Calculated properties

At the DFT-HSE06 level, Li4BiSe2I3 in P3m1 shows a theoretical band gap of 1.76 eV.
According to r2SCAN+rVV10, KIr2As2 in I4/mmm has a volume of 21.1 Å³ per atom.
According to r2SCAN+U, chromium jarosite (KCr3(SO4)2(OH)6) has a density of 3.12 g/cm³ and an energy above competing phases of -24 meV/atom.
At the DFT-HSE06 level, UNbO4(OH)2 in Cm shows a theoretical band gap of 3.51 eV.
At the DFT-r2SCAN level, RhSi in Pm-3m shows a density of 8.46 g/cm³, an energy above competing phases of 339 meV/atom, a cohesive energy of 5.56 eV/atom and a states at Fermi level of 0.91 per eV per atom. Experimentally, RhSi (Pm-3m) has a density of 8.4 g/cm³ (B2, X-ray density).
According to r2SCAN+U, Pb2Mn7O9 in Immm (remark: the magnetic order is undecided) has a largest atomic moment of 4.14 μB, a magnetisation of 0.22 T, a size of the spin polarisation at Fermi level of 10 % and a lead of parallel spins over the best other order of -40 meV per magnetic atom.
According to r2SCAN+rVV10, MnI2 in P-3m1 has a density of 5.12 g/cm³ and a cohesive energy of 2.94 eV/atom. Measurements on it find a density of 5 g/cm³ and a cohesive energy of 2.64 eV per atom (heats of formation).
According to DFT-r2SCAN, Y2Fe12Co5 in R-3m has a largest atomic moment of 2.86 μB, a magnetisation of 1.80 T, a size of the spin polarisation at Fermi level of 58 % and a lead of parallel spins over the best other order of 113 meV per magnetic atom.